First-principles data

[r2SCAN+rVV10] OH-terminated amorphous SiO2 (4.1 OH nm⁻²), reaction O-H* + SiH(NMe2)3 → O-Si(NMe2)3* + H2 (SiH(NMe2)3 = tris(dimethylamino)silane), 1.45 nm² periodic slab model (remark: one patch of a glass that a learned potential made; the slab has a lower form): lower bound on the magnitude of the imaginary vibrational frequency at the transition state = 54 1/cm